Within ωB97M-V//ωB97X-D3(BJ), the gas-phase dissociation InHMeCl → InHMe + Cl (remark: not checked against measurements) is found to have a bond cleavage energy at 0 K of 4.29 eV.
Within r2SCAN-D4//ωB97X-D3(BJ), the IrCl + PF3 dissociation channel of the isolated IrCl(PF3) molecule (remark: not checked against measurements) is found to have a bond cleavage energy at 0 K of 2.61 eV.
Within CCSD(T)//ωB97X-D3(BJ), the reaction MoF4(OH)(g) → MoF3(OH)(g) + F(g) (remark: not checked against measurements; some of this molecule's thresholds have a large triples correction) is found to have a bond cleavage energy at 0 K of 4.34 eV.
the gas-phase dissociation SiMe2Cl2 → SiMeCl2 + CH3 was studied in ωB97M-V//ωB97X-D3(BJ) (remark: not checked against measurements), where its bond cleavage energy at 0 K equals 4.06 eV.